Simulation summary

compound & system & theory & remark & result \\
\hline
H-capped Si$_{0.5}$Ge$_{0.5}$(100)-(2×1) surface (one H per dimer atom) in which 6.5 H per nm² have been exchanged for Cl & recoil ejection of SiCl from the surface, kick along the outward normal to the group SiCl as a whole, which has 3 Si-Ge bonds to the surface and whose Si lies 2.03 Å below the highest atom, 1.22 nm² cell at 0 K, one trajectory after a recoil of 7.543 eV & r2SCAN molecular dynamics & - & PE gain (t = 129.03 fs) 5.78 eV; PE gain (t = 159.54 fs) 6.04 eV; PE gain (t = 194.42 fs) 6.19 eV \\
half-monolayer O on Mo(110), (2×1) structure with O in threefold-coordinated hollow sites & one impact of a neutral 50 eV Ar atom, incident along the normal, aimed at a point 0.1 Å from the highest atom, which is O, on a line that passes 0.10 Å from O 1.1 Å above the top and 1.65 Å from Mo at the top, slab at 0 K, depths below the host's highest atom, negative above it & r2SCAN molecular dynamics & one trajectory, not a mean & PE gain (t = 0.8 fs) -0.01 eV; PE gain (t = 5 fs) 0.13 eV; PE gain (t = 9.2 fs) 1.75 eV; PE gain (t = 13.6 fs) 9.69 eV; PE gain (t = 17.7 fs) 19.90 eV; PE gain (t = 20 fs) 21.37 eV \\
bare amorphous InGaZnO4 & one impact of a neutral 25 eV Ar atom, incident along the normal, on a line that passes 1.57 Å from Ga 1.9 Å below the top and 1.76 Å from O 2.2 Å below the top, slab at 0 K, depths below the host's highest atom, negative above it & r2SCAN molecular dynamics & one trajectory, not a mean; a learned potential made the glass & PE gain (t = 31.7 fs) 5.13 eV; PE gain (t = 38.5 fs) 4.11 eV; PE gain (t = 60.5 fs) 9.21 eV; PE gain (t = 100.4 fs) 12.04 eV; PE gain (t = 155.4 fs) 14.21 eV; PE gain (t = 255.9 fs) 12.03 eV \\
silicon (100) (clean p(2×2) buckled-dimer starting surface, added chlorine coverage 10.2 nm⁻²) & one impact of a neutral 25 eV Kr atom, incident along the normal, on a line that passes 1.55 Å from Cl 0.7 Å below the top and 1.81 Å from Cl 1.9 Å below the top, slab at 0 K, depths below the host's highest atom, negative above it & r2SCAN molecular dynamics & one trajectory, not a mean & PE gain (t = 47.2 fs) 4.59 eV; PE gain (t = 58.9 fs) 6.61 eV; PE gain (t = 126.6 fs) 15.10 eV; PE gain (t = 258.6 fs) 13.82 eV; PE gain (t = 393.6 fs) 11.93 eV; PE gain (t = 516.6 fs) 8.61 eV \\
amorphous SiO2 with 1.4 free OH per nm² & one impact of a neutral 25 eV Ne atom, incident along the normal, aimed at a point 0.1 Å from the highest Si atom, on a line that passes 1.28 Å from O at the top and 1.96 Å from H 0.1 Å above the top, slab at 0 K, depths below the host's highest atom, negative above it & r2SCAN molecular dynamics & the total energy wasn't well conserved; one trajectory, not a mean; a learned potential made the glass & PE gain (t = 0.8 fs) 0.00 eV; PE gain (t = 5.1 fs) 0.25 eV; PE gain (t = 9.3 fs) 2.24 eV; PE gain (t = 14 fs) 7.24 eV; PE gain (t = 18.7 fs) 13.09 eV; PE gain (t = 21.2 fs) 11.76 eV \\
bare TiN(100) & one impact of a neutral 25 eV Kr atom, incident along the normal, on a line that passes 1.08 Å from N at the top and 1.12 Å from Ti 0.2 Å below the top, slab at 0 K, depths below the host's highest atom, negative above it & r2SCAN molecular dynamics & one trajectory, not a mean & PE gain (t = 1.3 fs) -0.04 eV; PE gain (t = 9.8 fs) -0.05 eV; PE gain (t = 18.4 fs) 0.15 eV; PE gain (t = 27.1 fs) 1.58 eV; PE gain (t = 36.4 fs) 7.17 eV; PE gain (t = 43.3 fs) 12.11 eV \\
reconstructed F-terminated a-Al$_2$O$_3$ surface & one impact of a neutral 15 eV Ar atom, incident along the normal, aimed at a point 0.1 Å from the highest Al atom, on a line that passes 0.84 Å from F 1.3 Å above the top and 0.10 Å from Al at the top, slab at 0 K, depths below the host's highest atom, negative above it & r2SCAN molecular dynamics & one trajectory, not a mean; a learned potential made the glass & PE gain (t = 267.2 fs) 6.04 eV \\
Cl/Al(111) at a coverage of 1.2 atoms/nm² & recoil ejection of Cl from the surface, kick along the outward normal to the Cl atom, which has 1 Cl-Al bond to the surface and is outermost, 0.83 nm² cell at 0 K, one trajectory after a recoil of 4.799 eV & r2SCAN molecular dynamics & the fragment may still share charge with the slab where its flight was stopped & PE gain (t = 104.15 fs) 3.60 eV \\
hydroxylated monoclinic HfO2(-111), with 2.3 terminal OH, 2.3 bridging OH and 2.3 H2O per nm² & one impact of a neutral 50 eV Ar atom, incident along the normal, on a line that passes 1.16 Å from H 0.2 Å above the top and 1.18 Å from O 0.3 Å below the top, slab at 0 K, depths below the host's highest atom, negative above it & r2SCAN molecular dynamics & the total energy wasn't well conserved; one trajectory, not a mean & PE gain (t = 0.8 fs) -0.02 eV; PE gain (t = 5 fs) 0.08 eV; PE gain (t = 9.2 fs) 1.09 eV; PE gain (t = 13.4 fs) 4.92 eV; PE gain (t = 17.8 fs) 8.17 eV; PE gain (t = 22.7 fs) 5.73 eV \\
bare Pt(111) & one impact of a neutral 4 eV Xe atom, incident at 45° from the normal, on a line that passes 1.61 Å from Pt at the top and 0.84 Å from Pt at the top, slab at 0 K, depths below the host's highest atom, negative above it & r2SCAN molecular dynamics & one trajectory, not a mean & PE gain (t = 1.3 fs) -0.06 eV; PE gain (t = 27.2 fs) -0.09 eV; PE gain (t = 53.7 fs) -0.11 eV; PE gain (t = 80.1 fs) -0.06 eV; PE gain (t = 107.1 fs) 0.31 eV; PE gain (t = 130.4 fs) 1.36 eV \\
bare Ru(0001) & one impact of a neutral 35 eV Ar atom, incident along the normal, aimed at a point 0.1 Å from the highest Ru atom, on a line that passes 0.10 Å from Ru at the top and 1.48 Å from Ru 2.0 Å below the top, slab at 0 K, depths below the host's highest atom, negative above it & r2SCAN molecular dynamics & one trajectory, not a mean & PE gain (t = 1 fs) -0.03 eV; PE gain (t = 6 fs) -0.04 eV; PE gain (t = 11 fs) 0.08 eV; PE gain (t = 16 fs) 1.12 eV; PE gain (t = 21.4 fs) 13.88 eV; PE gain (t = 25.1 fs) 25.88 eV \\
Ge(100)-(2×1), with one Cl on each dimer atom & one impact of a neutral 25 eV Ar atom, incident along the normal, aimed at a point 0.1 Å from the highest Ge atom, on a line that passes 0.70 Å from Cl 2.0 Å above the top and 0.10 Å from Ge at the top, slab at 0 K, depths below the host's highest atom, negative above it & r2SCAN molecular dynamics & one trajectory, not a mean & PE gain (t = 293.6 fs) 14.38 eV; PE gain (t = 461.6 fs) 12.14 eV \\
bare anatase TiO2(001) & recoil ejection of O from the surface, kick along the outward normal to the O atom, which has 2 O-Ti bonds to the surface and lies 0.01 Å below the highest atom, 1.28 nm² cell at 0 K, one trajectory after a recoil of 10.17 eV & r2SCAN molecular dynamics & - & PE gain (t = 59.25 fs) 7.66 eV; PE gain (t = 73.99 fs) 7.70 eV \\
initially bare MgO(100), then modified (O replaced by 2 F: 5.7 per nm²) & recoil ejection of Mg from the surface, kick along the outward normal to the Mg atom, which has 3 Mg-O and 2 Mg-F bonds to the surface and lies 2.27 Å below the highest atom, 1.41 nm² cell at 0 K, one trajectory after a recoil of 13.92 eV & r2SCAN molecular dynamics & - & PE gain (t = 5.19 fs) 0.91 eV; PE gain (t = 10.67 fs) 2.83 eV; PE gain (t = 15.71 fs) 4.81 eV; PE gain (t = 22.75 fs) 7.11 eV; PE gain (t = 31.33 fs) 9.04 eV; PE gain (t = 39.81 fs) 10.18 eV \\
rearranged form of amorphous Si3N4 with F and NH & recoil ejection of Si from the surface, kick along the outward normal to the Si atom, which has 4 Si-N bonds to the surface and lies 1.73 Å below the highest atom, 1.16 nm² cell at 0 K, one trajectory after a recoil of 18.44 eV & r2SCAN molecular dynamics & a learned potential made the glass & PE gain (t = 51.32 fs) 13.54 eV; PE gain (t = 67.82 fs) 14.55 eV; PE gain (t = 90.32 fs) 15.20 eV \\
free monolayer of h-BN & one impact of a neutral 15 eV Ar atom, incident along the normal, on a line that passes 0.71 Å from B at the top and 0.73 Å from N at the top, slab at 0 K, depths below the host's highest atom, negative above it & r2SCAN molecular dynamics & one trajectory, not a mean & PE gain (t = 1.3 fs) -0.03 eV; PE gain (t = 8.9 fs) 0.15 eV; PE gain (t = 16.6 fs) 1.69 eV; PE gain (t = 26.4 fs) 6.89 eV; PE gain (t = 28.2 fs) 7.36 eV; PE gain (t = 65.7 fs) 6.04 eV \\